a-InGaZnO4 (cooling rate 270 K/ps), O atom (bonded to 1 In, 1 Ga and 2 Zn; to 1 In, 1 Ga and 1 Zn without the defect; 2.50 Å from the defect) at interstitial H (charge -1; as H on metal; nearest metals Zn at 1.7 Å, In at 1.8 Å, Ga at 2.5 Å, Zn at 3.3 Å and Zn at 3.3 Å)
functional: r2SCAN
remark: such values missed their lab check; a learned potential made the glass; usually not the lowest form at this charge
nuclear quadrupole coupling constant C_Q of ¹⁷O: 4.26 MHz
asymmetry parameter η of the electric field gradient tensor: 0.37